RPBE + a Boltzmann size-effect model gives CrB-type BNb (Cmcm) (Fuchs–Sondheimer p = 0, no grain-boundary scattering, averaged over orientations) (remark: not checked against measurements; its bulk resistivity comes from a calculation that missed its lab check) a square-wire resistivity at 295 K (5 nm wide) of 39.8 μΩ cm, a square-wire resistivity at 295 K (10 nm wide) of 25.0 μΩ cm, a square-wire resistivity at 295 K (20 nm wide) of 17.5 μΩ cm and a square-wire resistivity at 295 K (50 nm wide) of 13.0 μΩ cm.